CdHg3SeTe3 (R3m) by HISS -> average electron effective mass 0.04 mₑ
antiperovskite Mn₃PtN by DFT-HSE06 (remark: not the ground state; without LO-TO splitting) -> highest Γ-point phonon frequency 583 cm-1
Zr₄NiSn (#97), same cell size and shape as Zr₄NiGe by WC -> calculated band gap 0.00 eV
LaNi₂AsN (#63) by DFT-PBEsol -> DOS near EF (about ±0.4 eV) 0.691 states/eV per atom
Hf2AlSi2 (Immm) by r2SCAN+SOC -> ΔEf -0.67 eV/atom
BaCaSbF (P4/nmm), on the lattice of BaCaAsF by DFT-HSE06 -> calculated band gap 1.62 eV
ZrRh₂Ga (#71) by DFT-r2SCAN -> V/N 15.5 Å3/atom
Hf₄ZnCu (#123) by DFT-HSE06 -> calculated band gap 0.00 eV
Pd₃In (#221), under uniaxial strain of -1% in the [001] direction by DFT-r2SCAN -> DOS near EF (about ±0.2 eV) 0.727 states/eV per atom, mean Fermi speed 3.876 10⁵ m/s, strain-induced change in total energy 0.193 meV per atom, σ (uniaxial, tension positive) -0.450 GPa
ScZr₃N₄ (#65) by PET-OMat-S (machine-learned potential) -> V/N 12.0 Å3/atom
HfSc₂Ru₃ (#123) by DFT-r2SCAN -> DOS near EF (about ±0.2 eV) 0.546 states/eV per atom, isotropically averaged Drude plasma energy 6.516 eV, in-plane Drude plasma frequency 6.570 eV, ωp ∥ c 6.408 eV, mean ρ0 × λ over crystal directions 8.780 10⁻¹⁶ Ω m², ρλ perpendicular to the c-axis 8.699 10⁻¹⁶ Ω m²
Pb2Zn2SeSTe2 (Pm) by N12 -> average electron effective mass 0.20 mₑ
ReNi₅ (#189) by PET-OMat-S (machine-learned potential) -> V/N 11.4 Å3/atom
InAl₅As₄Sb₂ (#156) by DFT-PBEsol (remark: without LO-TO splitting) -> highest Γ-point phonon frequency 350 cm-1
CdHgSe₂ (#160) by PET-OMAD-S (machine-learned potential) -> V/N 28.5 Å3/atom
epsilon-TiO, biaxial ε∥ = +1.5%, (0001) plane by PET-OMat-S (machine-learned potential) -> lowest optical-branch frequency at the BZ center (negative for an imaginary mode) 272.3 cm-1
GdSc₄ (#139) by MACE-MPA-0 (machine-learned potential) (remark: not the ground state) -> ΔEf 0.06 eV/atom
MoNi₂Zn (#123) by vdW-DF-cx -> calculated band gap 0.00 eV
AgAlO₂ (#194), +3.38% shear, axes [112̄0] and [0001] by HSE06+BSE -> refractive index n at 589 nm with electron-hole interaction 2.478
Bi₃S₃Te₂ (#139) by rVV10 -> V/N 28.3 Å3/atom
Ni₄AlAs₃ (#187) by PBEsol+DMFT -> largest long-lived d-shell local moment in the paramagnetic state 0.073 Bohr magnetons, instantaneous d-shell moment (maximum over sites) 1.012 Bohr magnetons, m*/m_band 1.219
CrB-type ScSi (#63), under uniaxial strain of -1% in the [010] direction by GAM (remark: without LO-TO splitting) -> highest Γ-point phonon frequency 485 cm-1
Ag2CdGeTe2Se2 (C2), +1.5% biaxial strain in the (100) plane by DFT (LDA) -> strain-induced change in total energy 1.453 meV per atom, mean in-plane stress σ∥ (positive = tensile) 0.545 GPa
CrAuTe₄ (#10) by DFT-PBEsol (remark: not the ground state) -> DOS near EF (about ±0.2 eV) 0.351 states/eV per atom, spin polarization near the Fermi level -28.98 %, maximum atom-resolved spin moment 2.818 Bohr magnetons